First-principles data

Formula & Symmetry & Case & Theory & Remark & Result \\
\hline
Cd(CH$_4$N$_2$S)$_2$(SCN)$_2$ & P$\bar{1}$, no. 2 & electrons & HSE06 with spin–orbit coupling & - & thermoelectric power at room temperature and a carrier density of 1e+18 cm⁻³ -642 μV/K; thermoelectric power at room temperature and a carrier density of 1e+19 cm⁻³ -445 μV/K; thermoelectric power at room temperature and a carrier density of 1e+20 cm⁻³ -259 μV/K; thermoelectric power at room temperature and a carrier density of 1e+21 cm⁻³ -109 μV/K \\
Zr3O3N2 & Cm & - & DFT-r2SCAN & - & stiffness matrix element C$_{44}$ 96.9 GPa; stiffness matrix element C$_{55}$ 80.5 GPa; stiffness matrix element C$_{66}$ 32.9 GPa; stiffness matrix element C$_{15}$ 4.3 GPa; stiffness matrix element C$_{25}$ -0.4 GPa; stiffness matrix element C$_{35}$ -6.0 GPa \\
Nb$_3$AsTe$_3$ & P6$_3$/m, no. 176 & - & DFT-r2SCAN & - & thermal pressure coefficient along the a axis at room temperature 1.9 MPa/K; b-axis thermal pressure coefficient at room temperature 1.9 MPa/K; temperature derivative of thermal pressure in the c direction at room temperature 2.5 MPa/K \\
Zr$_3$Pd$_4$As$_4$ & Pm, no. 6 & - & r²SCAN with spin–orbit coupling & The undoped crystal's own electrons and holes change the coefficient by 10 μV/K or more up to 10²⁰ per cm³ at 300 K, up to 10²¹ at 600 K and up to 10²¹ at 900 K, and the second set's often at heavier doping and lower temperature too. Those values, of which some even have their sign reversed, hang on the overlap, and on giving electrons and holes the same relaxation time. r2SCAN can close a real gap. HSE06 gives these bands no gap & intrinsic thermopower at room temperature with a scattering rate proportional to the density of states 2 μV/K; intrinsic thermopower at 600 K with a scattering rate proportional to the density of states 8 μV/K; intrinsic thermopower at 900 K with a scattering rate proportional to the density of states 16 μV/K \\
Cu2SiSe2S & Cmc21 & electrons & r²SCAN with spin–orbit coupling & The undoped crystal's own electrons and holes change the coefficient by 10 μV/K or more up to 10¹⁸ per cm³ at 900 K, and the second set's often at heavier doping and lower temperature too. Those values hang on the gap, and on giving electrons and holes the same relaxation time. r2SCAN usually makes a gap too narrow. HSE06 gives these bands a gap of 1.87 eV & thermoelectric power at 600 K and a carrier density of 1e+18 cm⁻³ -612 μV/K; thermoelectric power at 600 K and a carrier density of 1e+19 cm⁻³ -417 μV/K; thermoelectric power at 600 K and a carrier density of 1e+20 cm⁻³ -238 μV/K; thermoelectric power at 600 K and a carrier density of 1e+21 cm⁻³ -89 μV/K \\
BaSi$_7$N$_{10}$ & Pc, no. 7 & - & DFT-r2SCAN & - & static dielectric constant ε$_0$ 12 \\
Ta$_2$Se$_3$ & P2$_1$/m, no. 11 & - & DFT-r2SCAN & - & average volume per atom 20 Å3/atom \\
Ba$_3$Si$_2$P$_4$ & C2/c, no. 15 & holes & r²SCAN with spin–orbit coupling & The undoped crystal's own electrons and holes change the coefficient by 10 μV/K or more up to 10¹⁹ per cm³ at 900 K, and the second set's often at heavier doping and lower temperature too. Those values, of which some even have their sign reversed, hang on the gap, and on giving electrons and holes the same relaxation time. r2SCAN usually makes a gap too narrow. HSE06 gives these bands a gap of 1.24 eV & max. power factor/τ (T = 300 K) 8.2 ×10¹⁰ W/(m K² s); max. power factor/τ (T = 600 K) 15 ×10¹⁰ W/(m K² s); max. power factor/τ (T = 900 K) 19 ×10¹⁰ W/(m K² s) \\